Within transition-state theory on rev-vdW-DF2//r²SCAN+rVV10, the reaction Ru(EtCp)(NC4H4) → C11H12NRu* + H* (by C-H scission, on the surface's metal atoms; Ru(EtCp)(NC4H4) = (ethylcyclopentadienyl)(pyrrolyl)ruthenium) at a full inhibitor layer of butanethiol (bound by BuSH → C4H9S* + ½ H2; 5.6 per nm²) on bare TiN(100) (1.78 nm² cell, gas at 10 Pa) (remark: not checked against measurements; a structure isn't fully relaxed; from a constrained structure, not a true saddle; the inhibitors move aside, over an unknown barrier; the reference layer relaxed to a lower form; with estimated vibrations) is found to have a log10 of the reaction probability per collision (250 °C) of -62.8. MoCl5 adsorbed on a full inhibitor layer of butanethiol (bound by BuSH + F* → C4H9S* + HF; 4.2 per nm²) on amorphous HfO2 with a surface F density of 6.7 nm⁻² (supercell area 1.19 nm², p_gas = 10 Pa) was studied in transition-state theory on r²SCAN+rVV10 (remark: not checked against measurements; one patch of a glass that a learned potential made; the slab has a lower form; with estimated vibrations), where its log10 of the equilibrium fractional coverage by the intact molecule, ignoring reactions (400 °C) equals -7.8. Within transition-state theory on optB88-vdW//r²SCAN+rVV10, the reaction Hf(NEtMe)4 → Hf(NEtMe)3* + NEtMe* (Hf(NEtMe)4 = tetrakis(ethylmethylamido)hafnium) at a full inhibitor layer of butanethiol (bound by BuSH → C4H9S* + ½ H2; 6.1 per nm²), less one molecule per cell, on clean (110) facet of W (supercell area 1.48 nm², p_gas = 10 Pa) (remark: not checked against measurements; from a constrained structure, not a true saddle; the final products' energy is unknown; the reference layer relaxed to a lower form; with estimated vibrations) is found to have a log10 of the net rate per site in s⁻¹, ignoring competing reactions (150 °C) of -80.6, a log10 of the net rate per site in s⁻¹, ignoring competing reactions (250 °C) of -66.5 and a log10 of the net rate per site in s⁻¹, ignoring competing reactions (350 °C) of -57.0. The reaction O-H* + AlH3(NMe3) → O-AlH2(NMe3)* + H2 (AlH3(NMe3) = trihydrido(trimethylamine)aluminium) at a full inhibitor layer of (dimethylamino)trimethylsilane (bound by SiMe3(NMe2) + H* → SiC3H9* + C2H7N; 2.8 per nm²) on a-SiO2 slab with 4.1 surface OH per nm² (supercell area 1.45 nm², p_gas = 10 Pa) was studied in transition-state theory on rev-vdW-DF2//r²SCAN+rVV10 (remark: not checked against measurements; one patch of a glass that a learned potential made; the slab has a lower form; with estimated vibrations), where its log10 of the rate constant of the reaction from the adsorbed state in s⁻¹ (250 °C) equals 0.5.